monoclinic HfO2 (P21/c, #14), Ba_Hf-Ba_Hf associate, charge -1, spin 1/2, about C1 symmetry, nucleus: Hf with 7 O at 2.07 to 2.32 Å, 3.79 Å from the atom with the most spin by r2SCAN on HSE06 geometries (remark: this charge is never the stable one; the isotropic part lacks core polarization) => ¹⁷⁷Hf Fermi contact hyperfine interaction 9.68 MHz, dipolar ¹⁷⁷Hf hyperfine coupling constant T (A∥ = a_iso + 2T) 4.04 MHz
Hf1 O4 Zr1 (Pc, #7), Si_Hf-Si_Hf associate, polar orthorhombic phase, Hf and Zr in alternate (001) planes, charge -1, spin 1/2, about C1 symmetry, nucleus: Hf with 7 O at 2.04 to 2.33 Å, 3.53 Å from the atom with the most spin by HSE06 (remark: hardly checked against measurements for such a metal; this charge is never the stable one; the isotropic part lacks core polarization) => ¹⁷⁷Hf Fermi contact hyperfine interaction 7.59 MHz, dipolar ¹⁷⁷Hf hyperfine coupling constant T (A∥ = a_iso + 2T) -0.34 MHz